Calculated properties

a search for surface states (r2SCAN) predicts that ZnAl2P2S (space group #156) has a theoretical reach of empty surface states into the gap of 0.39 eV, a theoretical reach of filled surface states into the gap of 0.06 eV and a theoretical part of the gap that surface states fill of 0.45 eV.
HSE06+D3 predicts that Al2GeSe4 (space group #166) has a formation energy of -0.68 eV per atom.